According to HSE06 with independent particles, at long wavelengths, LuBi3O6 (R3, no. 146) (wavelength: 193) has a static refractive index (HSE06, independent-particle approximation) of 2.29 and a long-wavelength birefringence in the independent-particle approximation with HSE06 bands of 0.034.

At the HSE06 with independent particles, at long wavelengths level, CaLaCoPtO6 (Pc) (wavelength: 193) shows a static refractive index (HSE06, independent-particle approximation) of 2.44 and a long-wavelength birefringence in the independent-particle approximation with HSE06 bands of 0.027.

At the HSE06 with independent particles, at long wavelengths level, PbBi2S4 (Pnma, no. 62) (wavelength: 193) shows a static refractive index (HSE06, independent-particle approximation) of 3.45 and a long-wavelength birefringence in the independent-particle approximation with HSE06 bands of 0.145.

At the HSE06 with independent particles, at long wavelengths level, PbHfS3 (Cmcm, no. 63) (wavelength: 589) shows a static refractive index (HSE06, independent-particle approximation) of 2.92 and a long-wavelength birefringence in the independent-particle approximation with HSE06 bands of 0.094.

According to HSE06 with independent particles, at long wavelengths, Li2Ba3Te2F4 (I4/mmm, no. 139) (wavelength: 193) has a static refractive index (HSE06, independent-particle approximation) of 1.98 and a long-wavelength birefringence in the independent-particle approximation with HSE06 bands of 0.053.

At the HSE06 with independent particles, at long wavelengths level, Ta2Ir2InSb (I-42d, no. 122) (wavelength: 365) shows a static refractive index (HSE06, independent-particle approximation) of 3.84 and a long-wavelength birefringence in the independent-particle approximation with HSE06 bands of 0.004.

At the HSE06 with independent particles, at long wavelengths level, Bi2CrRhO6 (R3, no. 146) (wavelength: 193) shows a static refractive index (HSE06, independent-particle approximation) of 2.51 and a long-wavelength birefringence in the independent-particle approximation with HSE06 bands of 0.051.

According to HSE06 with independent particles, at long wavelengths, PbCm2S4 (I-42d, no. 122) (wavelength: 193) has a static refractive index (HSE06, independent-particle approximation) of 2.88 and a long-wavelength birefringence in the independent-particle approximation with HSE06 bands of 0.038.

At the HSE06 with independent particles, at long wavelengths level, paraelectric lithium metaniobate (wavelength: 193) shows a static refractive index (HSE06, independent-particle approximation) of 2.19 and a long-wavelength birefringence in the independent-particle approximation with HSE06 bands of 0.057. In experiments on LiNbO3 (R3c), the refractive index is 2.2 (average index) and the size of the birefringence is 0.0898 (single crystal, at 650 nm).

According to HSE06 with independent particles, at long wavelengths, palladium(IV) oxide (PdO2) (Pnnm, no. 58) (wavelength: 248) has a static refractive index (HSE06, independent-particle approximation) of 3.22 and a long-wavelength birefringence in the independent-particle approximation with HSE06 bands of 0.194.

At the HSE06 with independent particles, at long wavelengths level, MgHg5S6 (C2) (wavelength: 193) shows a static refractive index (HSE06, independent-particle approximation) of 2.39 and a long-wavelength birefringence in the independent-particle approximation with HSE06 bands of 0.259.